Calculated properties

crystal; space group; system; theory; remark; result; experiment
wurtzite zinc monosulfide(11-20) surface; No. 186; 7.7 Å film; DFT (PBE); -; ionization energy 6.22 eV; ZnS (phase not stated): ionisation energy = 7.5 eV
AgIn(11-20) surface; No. 156; 6.2 Å film; DFT (PBEsol); doubtful; density of states within about 0.2 eV of the Fermi level 0.287 states/eV per atom; -
Li4AuCuSb2; No. 160; -; DFT (PBEsol); -; "lattice constant a 4.513 Å; lattice constant c 22.08 Å; density 6.802 g/cm³; mean distance to the nearest neighbour 2.715 Å; shortest distance between two atoms 2.663 Å"; -
NbCo2Al(110) surface; No. 123; 5.9 Å film; r2SCAN meta-GGA; -; "mean distance to the nearest neighbour 2.497 Å; distance between the film's outermost nuclei 4.460 Å; shortest distance between two atoms 2.439 Å"; -
W2V2S7Se; No. 6; Cl_{S} center (site 4 of 7), 14.3% Cl; PBE+D3(BJ); doubtful; density of states within about 0.4 eV of the Fermi level 0.264 states/eV per atom; -
WC-type tantalum(IV) carbide(11-20) surface; No. 187; 10.6 Å film; PET-OMat-S (machine-learned potential); -; surface energy 2.34 J/m2; TaC (phase not stated): mean surface energy = 1.29 J/m² (1373 K)
BiSbSTe2(010) surface; No. 12; 4.2 Å film; PET-OMAD-S+D3(BJ) (machine-learned potential); -; surface energy 0.49 J/m2; -
ordered InSb0.25As0.75; No. 215; -; WC; doubtful; highest zone-centre vibration of the computed cell 202.5 cm⁻¹; -